Simulation summary

At the PBEsol level, K2CsF3 (P-3m1, no. 164) shows a bulk elastic modulus of 30 GPa.

At the PBEsol+D3(BJ) level, SnCdLi2Br6 (R3, no. 146) (remark: doubtful: it includes the strain energy of another functional's geometry) shows a ΔH_f of -1.33 eV per atom.